Calculated properties

Q: What does HSE06 on r²SCAN geometries give for an O atom (bonded to 1 In, 1 Ga and 2 Zn; 3.70 Å from the defect) at an O vacancy (charge +2; the missing O was bonded to 1 In and 2 Zn; nearest metals Zn at 2.6 Å, Zn at 2.7 Å, In at 3.1 Å, Zn at 3.5 Å and Ga at 3.6 Å) in amorphous phase of InGaZnO4 (270 K/ps quench) (remark: such values missed their lab check; a learned potential made the glass; includes a lasting rearrangement of the glass)?
A: The oxygen-17 quadrupolar coupling C_Q is 1.12 MHz.